Within HLE17, Rh4MnNiSe12 (P-1) (remark: doubtful) is found to have a magnetic moment per atom of 0.11 μB per atom.